GaN, Ga vacancy (V_Ga), charge 0, spin 3/2, about C3v symmetry, nucleus: Ga with 4 N at 1.91 to 1.97 Å, 1.91 Å from the atom with the most spin, mean of 3 alike; HSE06 hybrid DFT (remark: the isotropic part lacks core polarization); gallium-69 hyperfine parameter along the principal axis of weakest coupling: -26.6 MHz; ⁶⁹Ga A-tensor eigenvalue of intermediate magnitude: -27.4 MHz; ⁶⁹Ga principal hyperfine coupling constant (largest in magnitude): -28.0 MHz